First-principles data

## IrPb (Pm-3m, no. 221)
PET-OMAD-S (machine-learned potential) results
remark: without LO-TO splitting
highest phonon wavenumber at q = 0 (without LO–TO splitting): 104 1/cm